## reaction Ir(MeCp)(cod)* → Ir(MeCp)* + cod* on Ir(111) precovered with 5.0 O per nm², 1.61 nm² cell, cod: 1,5-cyclooctadiene
rev-vdW-DF2 results
remark: the barrier may be too high, as the path starts above the reactants' lowest state; DFT didn't follow the whole path
breaking Ir-C bond distance at the TS: 2.33 angstrom
rigid-slab imaginary frequency at the first-order saddle point, given as a positive number: 158 cm⁻¹
net QTAIM charge on the adsorbate in the transition state: 0.61 e
ZPE correction to Ea,fwd: -0.17 eV